Simulation summary

Compound, Symmetry, Case, Theory, Remark, Result
ZrSi5N8, No. 216, -, DFT-HSE06, -, maximum zone-centre phonon frequency ω_max of the modelled cell 1094 cm-1; mixing enthalpy with respect to Fd-3m Si3N4 and Fd-3m Zr3N4 194.7 meV atom⁻¹
BaSrLa2F10, No. 5, -, DFT-PBEsol, -, maximum zone-centre phonon frequency ω_max of the modelled cell 421.5 cm-1
Zn2Hg2Se2STe, No. 6, -, DFT (LDA), -, maximum zone-centre phonon frequency ω_max of the modelled cell 265.2 cm-1
CuAgIn2S4, I-4, -, DFT-PBEsol, -, maximum zone-centre phonon frequency ω_max of the modelled cell 315.4 cm-1; mixing enthalpy with respect to I-42d CuInS2 and I-42d AgInS2 3.917 meV atom⁻¹
NaTaO3, R3c, -, DFT-PBEsol, -, maximum zone-centre phonon frequency ω_max of the modelled cell 938.3 cm-1
CoSi2, No. 140, cell parameters taken from CoGe2, SevenNet-l3i5 (machine-learned potential), -, maximum zone-centre phonon frequency ω_max of the modelled cell 246.7 cm-1
Sr2MnZnO2Se2, Cm, on the lattice of Sr2MnZnO2S2, DFT-r2SCAN, -, maximum zone-centre phonon frequency ω_max of the modelled cell 643.6 cm-1; maximum spin magnetic moment on a single atom 3.828 μB
Cr2NiPtN, No. 123, -, DFT-r2SCAN, doubtful, maximum zone-centre phonon frequency ω_max of the modelled cell 641.7 cm-1; maximum spin magnetic moment on a single atom 2.560 μB
AgGaSe2, No. 5, -, DFT-PBEsol, -, maximum zone-centre phonon frequency ω_max of the modelled cell 259.2 cm-1
Sr2Ca4TeS5, No. 5, -, DFT-PBEsol, -, maximum zone-centre phonon frequency ω_max of the modelled cell 252.3 cm-1; hole conductivity effective mass (directional harmonic mean) 0.498 m0
Ag2HgSiTeSe3, No. 31, -, DFT-r2SCAN, -, maximum zone-centre phonon frequency ω_max of the modelled cell 416.4 cm-1; mixing enthalpy with respect to Pmn21 Ag2HgSiTe4 and Pmn21 Ag2HgSiSe4 13.66 meV atom⁻¹
AlSn2GeC3N, No. 6, -, DFT-r2SCAN, -, maximum zone-centre phonon frequency ω_max of the modelled cell 727.2 cm-1; mixing enthalpy with respect to Pm AlSn3C3N and Pm AlGe3C3N 2.752 meV atom⁻¹